the reaction Cu(P(CH3)3)(Cp)* → Cu(P(CH3)3)* + (Cp)* on Al-terminated θ-CuAl2(001) precovered with 2.7 CH3CH(CH2)CH3 per nm², 1.83 nm² cell by harmonic transition-state theory on r2SCAN+rVV10//rev-vdW-DF2 (remark: the same calculation in rev-vdW-DF2 missed its lab check on clean surfaces' barriers; the surface itself rearranges; a bond is so stretched that an adsorbate may be little more than its pieces; the layer rearranges into a higher form than its reference, and a lower one may exist; the saddle has no imaginary mode on a rigid slab; the search may have missed a lower arrangement of the layer; may be too fast, as any rise to the separated fragments isn't counted) → decadic logarithm of the forward rate coefficient in s⁻¹ at 200 °C 9.5, decadic logarithm of the forward rate coefficient in s⁻¹ at 300 °C 10.0, decadic logarithm of the forward rate coefficient in s⁻¹ at 400 °C 10.4
C2H2* → CHC* + H* over the clean Al-terminated D023-ZrAl3(110) surface by harmonic transition-state theory on rev-vdW-DF2 (remark: this method missed its lab check on barriers) → decadic logarithm of the forward rate coefficient in s⁻¹ at 200 °C -2.1, decadic logarithm of the forward rate coefficient in s⁻¹ at 300 °C 0.7, decadic logarithm of the forward rate coefficient in s⁻¹ at 400 °C 2.7, base-10 logarithm of the per-site reverse rate constant in s⁻¹ at 300 °C and unit coverages 6.3, log10 of the reactive uptake coefficient per gas-surface collision at T = 300 °C 0.0
the reaction Si3H8* → SiH3SiH2SiH2* + H* on Co/Si-terminated CoSi(100) precovered with 1.9 (Cp) per nm², 1.56 nm² cell by harmonic transition-state theory on rev-vdW-DF2 (remark: this method missed its lab check on clean surfaces' barriers; an adsorbate has partly split; an adsorbed state may be short-lived; it may split as it lands) → decadic logarithm of the forward rate coefficient in s⁻¹ at 200 °C 10.9, decadic logarithm of the forward rate coefficient in s⁻¹ at 300 °C 11.4, decadic logarithm of the forward rate coefficient in s⁻¹ at 400 °C 11.7
SiH4* → SiH3* + H* over Si-terminated CoSi2(111) in the presence of 0.7 iPr-DAD per nm², 1.49 nm² cell, iPr-dad: 1,4-diisopropyl-1,4-diazabutadiene by harmonic transition-state theory on RPBE//rev-vdW-DF2 (remark: DFT didn't follow the whole path; the reactant is unbound in this method, so this means little) → decadic logarithm of the forward rate coefficient in s⁻¹ at 200 °C 7.3, decadic logarithm of the forward rate coefficient in s⁻¹ at 300 °C 8.1, decadic logarithm of the forward rate coefficient in s⁻¹ at 400 °C 8.7
cyclo[CH2CH2CH2CH2CH2CH2CH2CH2]* → cyclo[CH2CH2CH2CH2CH2CH2CH2CH]* + H* on Rh(100) by harmonic transition-state theory on r2SCAN+rVV10//rev-vdW-DF2 (remark: the same calculation in rev-vdW-DF2 missed its lab check on barriers) → decadic logarithm of the forward rate coefficient in s⁻¹ at 200 °C 9.7, decadic logarithm of the forward rate coefficient in s⁻¹ at 300 °C 10.3, decadic logarithm of the forward rate coefficient in s⁻¹ at 400 °C 10.7, base-10 logarithm of the per-site reverse rate constant in s⁻¹ at 300 °C and unit coverages 8.2, log10 of the reactive uptake coefficient per gas-surface collision at T = 300 °C 0.0
reaction SiF* + H* → HF* + Si* on Si-terminated ZrSi2(021) (axes c < a < b) by harmonic transition-state theory on optB88-vdW//rev-vdW-DF2 (remark: the same calculation in rev-vdW-DF2 missed its lab check on barriers) → log10 of the forward rate constant in s⁻¹ at 200 °C, per site at unit coverages -12.1, log10 of the forward rate constant in s⁻¹ at 300 °C, per site at unit coverages -7.7, log10 of the forward rate constant in s⁻¹ at 400 °C, per site at unit coverages -4.6, base-10 logarithm of the per-site reverse rate constant in s⁻¹ at 300 °C and unit coverages 6.0
iodine transfer from cyclo[C(CH3)(SiI2)CHCHCHCH]* to the Sc/Si-terminated ScSi(010) surface (forming cyclo[C(CH3)(SiI)CHCHCHCH]* + I*, axes c < a < b) by harmonic transition-state theory on rev-vdW-DF2 (remark: this method missed its lab check on barriers; a pose with a barely broken bond is lower; further bonds break past the saddle) → decadic logarithm of the forward rate coefficient in s⁻¹ at 200 °C 10.7, decadic logarithm of the forward rate coefficient in s⁻¹ at 300 °C 11.0, decadic logarithm of the forward rate coefficient in s⁻¹ at 400 °C 11.2
reaction Ru(dmbd)(CO)3* → Ru(dmbd)(CO)2* + CO* on Ru(10-15) precovered with 5.9 CO per nm², 1.69 nm² cell, dmbd: 2,3-dimethylbutadiene by harmonic transition-state theory on RPBE//rev-vdW-DF2 (remark: no saddle, and the path may rise further; may be too fast, as any rise to the separated fragments isn't counted) → decadic logarithm of the forward rate coefficient in s⁻¹ at 200 °C 11.0, decadic logarithm of the forward rate coefficient in s⁻¹ at 300 °C 11.3, decadic logarithm of the forward rate coefficient in s⁻¹ at 400 °C 11.5
*CH3CH2I → *C2H5 + *I on Ir(111) predosed with fluorine to 11.6 atoms nm⁻², A = 1.03 nm² by harmonic transition-state theory on rev-vdW-DF2 (remark: this method missed its lab check on clean surfaces' barriers) → decadic logarithm of the forward rate coefficient in s⁻¹ at 200 °C 9.3, decadic logarithm of the forward rate coefficient in s⁻¹ at 300 °C 10.0, decadic logarithm of the forward rate coefficient in s⁻¹ at 400 °C 10.5, base-10 logarithm of the per-site reverse rate constant in s⁻¹ at 300 °C and unit coverages 0.3
reaction of adsorbed AlF with adsorbed H to give adsorbed Al and adsorbed HF on the Al/Ru-terminated (110) surface of RuAl by harmonic transition-state theory on rev-vdW-DF2 (remark: this method missed its lab check on barriers) → log10 of the forward rate constant in s⁻¹ at 200 °C, per site at unit coverages -11.5, log10 of the forward rate constant in s⁻¹ at 300 °C, per site at unit coverages -7.2, log10 of the forward rate constant in s⁻¹ at 400 °C, per site at unit coverages -4.1, base-10 logarithm of the per-site reverse rate constant in s⁻¹ at 300 °C and unit coverages 12.5
the reaction AlH(acac)* → AlH* + acac* on Pt(111), acac: acetylacetonate by harmonic transition-state theory on rev-vdW-DF2 (remark: this method missed its lab check on barriers; a pose with a barely broken bond is lower; DFT didn't follow the whole path) → decadic logarithm of the forward rate coefficient in s⁻¹ at 200 °C -0.2, decadic logarithm of the forward rate coefficient in s⁻¹ at 300 °C 2.3, decadic logarithm of the forward rate coefficient in s⁻¹ at 400 °C 4.1
the reaction HfCpCl3* → HfCl3* + (Cp)* on Hf/N-terminated HfN(100) by harmonic transition-state theory on rev-vdW-DF2 (remark: this method missed its lab check on barriers; DFT didn't follow the whole path) → decadic logarithm of the forward rate coefficient in s⁻¹ at 200 °C 5.1, decadic logarithm of the forward rate coefficient in s⁻¹ at 300 °C 6.5, decadic logarithm of the forward rate coefficient in s⁻¹ at 400 °C 7.6, base-10 logarithm of the per-site reverse rate constant in s⁻¹ at 300 °C and unit coverages 8.8, log10 of the reactive uptake coefficient per gas-surface collision at T = 300 °C 0.0